First-principles data

| Formula | Symmetry | Method | Result |
|---|---|---|---|
| Ni2Mo3Ta | Fmm2 | EAM (force field) | frequency of the lowest Γ-point optical mode (negative values denote imaginary frequencies) 118.3 cm-1 |
| SrCa3Cu2 | P4mm | DFT (r2SCAN) | ρ_ph(300 K) in the ab plane 19.98 μΩ·cm; phonon-induced electrical resistivity in the c direction at room temperature 17.25 μΩ·cm; electron-phonon mass enhancement parameter λ 0.302; mean free path l_e of conduction electrons at room temperature 9.081 nm |